## Si2CGe in R3m, (11-20) surface, 3.5 Å film
PET-OMAD-S (machine-learned potential) results
surface energy γ: 0.71 J m⁻²

## ScGa₂AlO₆ in R3, neutral missing scandium atom, supercell of 40 atoms
DFT (PBE) results
total spin magnetic moment of the cell: 3 μ_B
maximum site-projected spin moment: 0.430 μ_B